We ran HSE06 on the point defect Mn_Ti in anatase TiO2 (charge +1, spin 2, about Cs symmetry, nucleus: O with 1 Mn at 1.84 Å and 2 Ti at 1.95 to 1.99 Å, 1.84 Å from the atom with the most spin) (remark: a lower, rearranged state exists; a state with opposed spins is lower; the ground state is unsure) and found that its smallest-magnitude principal value of the ¹⁷O hyperfine tensor is -0.49 MHz, its principal component of A(¹⁷O) with the second-largest magnitude is -1.53 MHz, its largest-magnitude principal value of the ¹⁷O hyperfine tensor is 7.83 MHz and its A_iso^core(¹⁷O) is 0.24 MHz.
When the (C_O + Ti_Hf) complex in monoclinic HfO2 [#14] (charge +1, spin 1/2, on the O site with 3 Hf at a mean 2.08 Å, about C1 symmetry, nucleus: O with 1 C at 1.39 Å, 1 Ti at 2.06 Å and 2 Hf at 2.34 to 2.56 Å, 1.39 Å from the atom with the most spin) is calculated with HSE06 (remark: this charge is never the stable one), the smallest-magnitude principal value of the ¹⁷O hyperfine tensor is 1.95 MHz, the principal component of A(¹⁷O) with the second-largest magnitude is 4.86 MHz, the largest-magnitude principal value of the ¹⁷O hyperfine tensor is -50.9 MHz and the A_iso^core(¹⁷O) is 14.4 MHz.